{"formula": "Y4Mg3", "sg": "P6/mmm, no. 191", "xc": "DFT-r2SCAN", "density of states at the Fermi energy [per eV per atom]": 1.54}